According to r2SCAN+rVV10, the reaction Ge-Se + HF → Ge-F + H-Se of one molecule with one Ge-Se bond in amorphous phase of GeSe2 (at one 2.38 Å bond picked as typical, with the attacked Ge bonded to 4 Se, and the leaving Se to 2 Ge at an angle of 80° to the bond, in the product) (remark: a learned potential made the glass) has a d(Ge–Se) between the attacked and leaving atoms of 3.32 Å, a r(Ge_attacked–F_molecule) of 1.77 Å, a r(F_mol···H_transferred) of 4.20 Å and a distance between the leaving Se and the transferred H of 1.48 Å.